| formula | space group | system | functional | result |
|---|---|---|---|---|
| In3Al2P2Sb3 | R3m | -3% biaxial strain in the (0001) plane | PBEsol0 | calculated direct band gap 0.972 eV; strain energy per atom 21.63 meV/atom; average in-plane stress (tensile positive) -4.276 GPa |
| ZrTa2W3 | P4/mmm | constrained to the ZrTa2Nb3 lattice | HSE03 | calculated energy gap 0.00 eV |